When CaCdH (Cmcm, no. 63) is calculated with r2SCAN, the net magnetic moment μ is 0.00 μB/atom. We ran BEEF-vdW on BaSrH3 (Pm-3m, no. 221) and found that its net magnetic moment μ is 0.00 μB/atom.